Within a learned potential, amorphous GaGeTe (atomic ratio Ga:Ge:Te = 12:20:68) is found to have a volumetric mass density of 5.309 g cm⁻³, a number of atoms per unit volume of 29.16 atoms/nm³ and an average coordination number Z of 2.806.
Within a learned potential, amorphous GeAsTeSe (atomic ratio Ge:As:Te:Se = 8:27:14.9:50) is found to have a volumetric mass density of 4.416 g cm⁻³, a number of atoms per unit volume of 31.42 atoms/nm³ and an average coordination number Z of 2.446.
Within r2SCAN+rVV10, amorphous Hf–Si–Al–Mg–O (19 at.% Hf, 8.5 at.% Si, 3.9 at.% Al, 3.9 at.% Mg and 64.7 at.% O) (remark: a learned potential made the glass) is found to have a volumetric mass density of 6.540 g cm⁻³, a Young's modulus of 117 GPa, an average cation coordination number of 5.36, an average distance between bonded atoms of 1.984 Å and a formation energy E_f of -3.41 eV/atom.
amorphous In–Sn–W–O (18.6 at.% In, 10 at.% Sn, 5.9 at.% W and 65.5 at.% O) was studied in r2SCAN+rVV10 (remark: a learned potential made the glass), where its volumetric mass density equals 6.816 g cm⁻³, its Young's modulus equals 103 GPa, its average cation coordination number equals 5.68, its average distance between bonded atoms equals 2.077 Å and its formation energy E_f equals -1.88 eV/atom.
Within r2SCAN+rVV10, amorphous Si–Na–O (26.7 at.% Si, 13.2 at.% Na and 60.1 at.% O) (remark: a learned potential made the glass) is found to have a volumetric mass density of 2.375 g cm⁻³, a Young's modulus of 52.5 GPa, an average cation coordination number of 4.30, an average distance between bonded atoms of 1.924 Å and a formation energy E_f of -2.81 eV/atom.
Within r2SCAN+rVV10, amorphous In70Hf30 oxide (remark: a learned potential made the glass) is found to have a volumetric mass density of 7.610 g cm⁻³, a Young's modulus of 110 GPa, an average cation coordination number of 5.75, an average distance between bonded atoms of 2.134 Å and a formation energy E_f of -2.41 eV/atom.
amorphous Sn75W15In10 oxide was studied in r2SCAN+rVV10 (remark: a learned potential made the glass), where its volumetric mass density equals 6.738 g cm⁻³, its Young's modulus equals 118 GPa, its average cation coordination number equals 5.88, its average distance between bonded atoms equals 2.055 Å and its formation energy E_f equals -1.82 eV/atom.
amorphous CoFeP (atomic ratio Co:Fe:P = 69:15:16) was studied in r2SCAN meta-GGA (remark: a learned potential made the glass), where its volumetric mass density equals 8.076 g cm⁻³, its average atomic coordination equals 12.2, its average distance between bonded atoms equals 2.506 Å and its formation energy E_f equals -0.0754 eV/atom.
Within r2SCAN+rVV10, amorphous Si–Ge–O (29.7 at.% Si, 3.7 at.% Ge and 66.7 at.% O) (remark: a learned potential made the glass) is found to have a volumetric mass density of 2.391 g cm⁻³, a Young's modulus of 65.4 GPa, an average cation coordination number of 4.00, an average distance between bonded atoms of 1.635 Å and a formation energy E_f of -2.83 eV/atom.
amorphous Sb35S65 was studied in r2SCAN+rVV10 (remark: a learned potential made the glass), where its volumetric mass density equals 3.889 g cm⁻³, its Young's modulus equals 19.7 GPa, its average distance between bonded atoms equals 2.466 Å and its formation energy E_f equals -0.155 eV/atom.
Within r2SCAN+rVV10, amorphous Hf–La–Zr–O–N (20.9 at.% Hf, 15 at.% La, 3.6 at.% Zr, 38.7 at.% O and 21.8 at.% N) (remark: a learned potential made the glass) is found to have a volumetric mass density of 7.921 g cm⁻³, a Young's modulus of 115 GPa, an average cation coordination number of 5.99, an average distance between bonded atoms of 2.277 Å and a formation energy E_f of -2.97 eV/atom.
amorphous Zr–Al–O (21.4 at.% Zr, 14.3 at.% Al and 64.3 at.% O) was studied in r2SCAN+rVV10 (remark: a learned potential made the glass), where its volumetric mass density equals 4.730 g cm⁻³, its Young's modulus equals 153 GPa, its average cation coordination number equals 5.78, its average distance between bonded atoms equals 2.033 Å and its formation energy E_f equals -3.50 eV/atom.
amorphous GeTeSe (atomic ratio Ge:Te:Se = 23:39:38) was studied in r2SCAN+rVV10 (remark: a learned potential made the glass), where its volumetric mass density equals 4.805 g cm⁻³, its Young's modulus equals 16.8 GPa, its average atomic coordination equals 2.50, its average distance between bonded atoms equals 2.524 Å and its formation energy E_f equals -0.0643 eV/atom.
amorphous Sn–Zn–Ga–O (24 at.% Sn, 8.5 at.% Zn, 4.4 at.% Ga and 63.1 at.% O) was studied in r2SCAN+rVV10 (remark: a learned potential made the glass), where its volumetric mass density equals 6.296 g cm⁻³, its Young's modulus equals 130 GPa, its average cation coordination number equals 5.40, its average distance between bonded atoms equals 2.041 Å and its formation energy E_f equals -1.75 eV/atom.
amorphous Ga–In–Si–O (22.7 at.% Ga, 8.5 at.% In, 7.3 at.% Si and 61.5 at.% O) was studied in r2SCAN+rVV10 (remark: a learned potential made the glass), where its volumetric mass density equals 4.998 g cm⁻³, its Young's modulus equals 99.5 GPa, its average cation coordination number equals 4.69, its average distance between bonded atoms equals 1.918 Å and its formation energy E_f equals -2.15 eV/atom.
amorphous FeCoP (atomic ratio Fe:Co:P = 55:21:24) was studied in r2SCAN meta-GGA (remark: a learned potential made the glass), where its volumetric mass density equals 7.305 g cm⁻³, its average atomic coordination equals 12.2, its average distance between bonded atoms equals 2.539 Å and its formation energy E_f equals -0.162 eV/atom.
amorphous Hf–La–Si–O (20.1 at.% Hf, 11.3 at.% La, 3.9 at.% Si and 64.8 at.% O) was studied in r2SCAN+rVV10 (remark: a learned potential made the glass), where its volumetric mass density equals 7.392 g cm⁻³, its Young's modulus equals 104 GPa, its average cation coordination number equals 6.17, its average distance between bonded atoms equals 2.208 Å and its formation energy E_f equals -3.67 eV/atom.
amorphous AsSbSe (atomic ratio As:Sb:Se = 35:31:34) was studied in r2SCAN+rVV10 (remark: a learned potential made the glass), where its volumetric mass density equals 5.223 g cm⁻³, its Young's modulus equals 23.0 GPa, its average atomic coordination equals 2.72, its average distance between bonded atoms equals 2.609 Å and its formation energy E_f equals -0.0222 eV/atom.
amorphous Si–Sc–Y–O–N (23.5 at.% Si, 10.5 at.% Sc, 2.2 at.% Y, 60.1 at.% O and 3.8 at.% N) was studied in a learned potential, where its volumetric mass density equals 2.828 g cm⁻³, its number of atoms per unit volume equals 72.89 atoms/nm³ and its average cation coordination number equals 4.598.
amorphous Si81Ca19 oxynitride with 17% N was studied in r2SCAN+rVV10 (remark: a learned potential made the glass), where its volumetric mass density equals 2.627 g cm⁻³, its Young's modulus equals 88.2 GPa, its average cation coordination number equals 4.39, its average distance between bonded atoms equals 1.855 Å and its formation energy E_f equals -2.68 eV/atom.
Within r2SCAN+rVV10, amorphous Si–La–O–N (37.8 at.% Si, 4.7 at.% La, 7.5 at.% O and 50.1 at.% N) (remark: a learned potential made the glass) is found to have a volumetric mass density of 3.530 g cm⁻³, a Young's modulus of 202 GPa, an average cation coordination number of 4.38, an average distance between bonded atoms of 1.906 Å and a formation energy E_f of -1.39 eV/atom.
Within a learned potential, amorphous GaGeAsSe (atomic ratio Ga:Ge:As:Se = 8:24:10:58) is found to have a volumetric mass density of 4.394 g cm⁻³, a number of atoms per unit volume of 34.68 atoms/nm³ and an average coordination number Z of 2.823.
Within r2SCAN+rVV10, amorphous Ta–Si–Hf–O (19.3 at.% Ta, 8.4 at.% Si, 2.4 at.% Hf and 69.9 at.% O) (remark: a learned potential made the glass) is found to have a volumetric mass density of 6.120 g cm⁻³, a Young's modulus of 81.7 GPa, an average cation coordination number of 5.14, an average distance between bonded atoms of 1.887 Å and a formation energy E_f of -3.05 eV/atom.
Within a learned potential, amorphous Si–La–O (28.5 at.% Si, 5.8 at.% La and 65.7 at.% O) is found to have a volumetric mass density of 2.897 g cm⁻³, a number of atoms per unit volume of 65.56 atoms/nm³ and an average cation coordination number of 4.427.